pristine (001) facet of m-HfO2, surface Hf atom (bonded to 6 O; 0.8 Å below the adsorbate-free surface's top heavy atom) beside intact adsorbed CHF3, adsorbed at an areal density of 0.95/nm² / r²SCAN+rVV10 (remark: the surface is metastable, as it has a lower form; a bond of the surface opens) / shortest Hf–O bond length: 2.04 angstrom / maximum Hf–O bond length: 2.27 angstrom